Calculated properties

Crystal, Symmetry, Theory, Result
CuSi, #71, r²SCAN, maximum phonon energy 52 meV
Al16Ir7Zr6, #225, r²SCAN, phonon free energy at 50 K 41 meV/atom; phonon free energy at 100 K 39 meV/atom; phonon free energy at 200 K 24 meV/atom; phonon free energy at 298 K 0.0 meV/atom; phonon free energy at 600 K -115 meV/atom; phonon free energy at 1000 K -326 meV/atom